Compound	Space group	Functional	Static dielectric constant κ
CaBe₂P₂	P3̄m1	r2SCAN meta-GGA	14.2